| compound | symmetry | system | method | remark | substitutional energy [eV] |
|---|---|---|---|---|---|
| Sc₃MnS₆ | R3, no. 146 | Sc-site Ti (site 1 of 3), 1 in 9 | r2SCAN+rVV10 | doubtful: it includes the strain energy of another functional's geometry | 0.89 |
| CaPtPdIn | F4̄3m, no. 216 | Ca-site Hf, 1 in 8 | MACE-MPA-0 (machine-learned potential) | - | -1.01 |
| Y2NiZn | Fm-3m | Co substituting for Ni, 1 in 8 | DFT-PBEsol | - | 0.45 |
| Zr₅FeSb₃ | P6₃/mcm, no. 193 | Fe-site Co, 1 in 4 | SevenNet-l3i5 (machine-learned potential) | - | -0.31 |
| La₄RuCu₃ | Pmm2, no. 25 | Cu-site Au (next to 7 La and 2 Ru), 1 in 12 | r2SCAN+SOC | doubtful: it includes the strain energy of another functional's geometry | -1.46 |
| CaV₂O₆ | C2/m, no. 12 | vanadium-site W, 1 in 6 | WC | doubtful: it includes the strain energy of another functional's geometry | 1.47 |
| Ga3AlBAs5 | Cm | Si substituting for Ga (site 2 of 3), 1 in 15 | MACE-MPA-0 (machine-learned potential) | - | 0.60 |
| LaRu₂Ga₂ | I4/mmm, no. 139 | Ru-site Pt, 1 in 10 | DFT-HSE06 | - | -1.75 |
| YCuO₃ | Pnma, no. 62 | Y-site Ba, 1 in 8 | DFT-HSE06 | doubtful: it includes the strain energy of another functional's geometry | 6.01 |
| BaPbHf₂O₆ | Amm2, no. 38 | Hf-site Nb, 1 in 6 | DFT-PBEsol | - | 3.00 |
| delafossite ScCuO₂ | R3̄m, no. 166 | Sc-site Al, 1 in 7 | DFT-HSE06 | - | 1.97 |
| AgHg₂BSe₄ | I4̄, no. 82 | Hg-site Sb (site 1 of 2), 1 in 8 | MACE-MPA-0 (machine-learned potential) | - | 0.67 |